TASK predicts that vacant O site near the boundary between HfO2 and GaN(0001) (GaN(0001)/a-HfO2, Ga face, interface 1, 3.3 Å into a-HfO2, site coordinated by 4 Hf) (remark: one site in one model; one charge is only metastable; the glass itself may hold the carrier; not converged with the cell's size; the same calculation in HSE06 missed its lab check) has a (0/-1) charge transition level above the VBM of GaN of 3.77 eV.

r2SCAN gives vacant O site near the boundary between SiO2 and GaN(1-100) (site in the amorphous SiO2 film, 3.9 Å off interface 1, CN = 2 (Si)) (remark: one site in one model; one charge is only metastable; the same calculation in HSE06 missed its lab check) a (+1/0) charge transition level above the VBM of GaN of -0.09 eV.

r2SCAN predicts that a near-interface interstitial H atom in the Si3N4-on-GaN(1-100) stack (site in a-Si3N4 at 0.8 Å from interface no. 2, bound to 1 N in the +1 state and to 1 Ga plus 1 Si in the -1 state) (remark: one site in one model; a metastable level in HSE06; the same calculation in HSE06 missed its lab check) has a (0/-1) charge transition level above the VBM of GaN of 1.22 eV.

r2SCAN gives an Al vacancy near the interface of pseudomorphic Al0.25Ga0.75N on GaN(0001) (1.0 Å into the Al0.25Ga0.75N from interface 2, the N face, (000-1), of GaN against Al0.25Ga0.75N, at a site bonded to 4 N) (remark: one site in one model; a metastable level in HSE06; the defect moves or rebonds away from this site; the same calculation in HSE06 missed its lab check) a (+3/+2) charge transition level above the VBM of GaN of 0.37 eV.

TASK gives an Al vacancy near the interface of Al0.5Ga0.5N strained in-plane to the GaN(0001) lattice (4.1 Å from interface 1 toward the Al0.5Ga0.5N interior, Ga-face ((0001)) GaN abutting Al0.5Ga0.5N, 4 N neighbour shell) (remark: one site in one model; a metastable level in HSE06; a broken-symmetry spin state; the same calculation in HSE06 missed its lab check) a (+1/0) charge transition level above the VBM of GaN of 0.05 eV.

HISS gives vacant N site near the boundary between Al2O3 and GaN(0001) (0.9 Å from the Al2O3/N-face GaN(000-1) interface (interface 2), on the GaN side) (remark: one site in one model; the same calculation in HSE06 missed its lab check) a (+1/0) charge transition level above the VBM of GaN of 3.89 eV.

TASK gives an interfacial N dangling bond backed by three Ga, with F added, in Al2SiO5/GaN(0001) (1.2 Å from the Al2SiO5/N-face GaN(000-1) interface (interface 2), on the GaN side) (remark: one site in one model; a lower structure may be missing; the passivant doesn't stay bonded at the defect; the defect moves or rebonds away from this site; its depth differs with its charge; the same calculation in HSE06 missed its lab check) a (-1/-2) charge transition level above the VBM of GaN of 1.66 eV.